Computed values

Crystal  Symmetry  Case  Functional  Remark  Result
Zr3Si4SbSe  Amm2  (001) surface  r2SCAN  on the first side of (001), next to Se and Zr  H2 dissociation barrier starting from the gas-phase molecule at the r2SCAN level 1.93 eV; E_TS for H2 dissociation in r2SCAN 1.93 eV; E_FS(H2 dissociation, adjacent fragments, r²SCAN) 1.66 eV
Li3ZnGa2AlS7  P1  -  HSE06  -  calculated min. direct gap 3.91 eV